{"formula": "a (10-13) grain boundary in Ru, second form", "xc": "PET-MAD (a learned potential)", "boundary energy γ [J/m²]": 0.916, "grain-boundary free volume [angstrom]": 0.0679}
{"formula": "Σ9(221) interface in a bicrystal of molybdenum", "xc": "r²SCAN (relaxing)", "boundary energy γ [J/m²]": 2.27, "grain-boundary free volume [angstrom]": 0.263, "RA product [fΩ m²]": 0.8835}
{"formula": "a Σ13(134) grain boundary in Ir", "xc": "PET-MAD (a learned potential)", "boundary energy γ [J/m²]": 1.69, "grain-boundary free volume [angstrom]": 0.338}
{"formula": "Cu Σ19(331) grain boundary", "xc": "r²SCAN", "boundary energy γ [J/m²]": 0.916, "grain-boundary free volume [angstrom]": 0.262, "RA product [fΩ m²]": 0.2044}
{"formula": "a Σ11(332) grain boundary in Rh", "xc": "PET-MAD (a learned potential, grain ang: 18, relaxed ang: 14)", "boundary energy γ [J/m²]": 1.08, "grain-boundary free volume [angstrom]": 0.228}
{"formula": "Σ3 coincidence site lattice (CSL) boundary on the (111) plane of Co", "xc": "PET-MAD (a learned potential)", "boundary energy γ [J/m²]": 0.126, "grain-boundary free volume [angstrom]": -0.0353}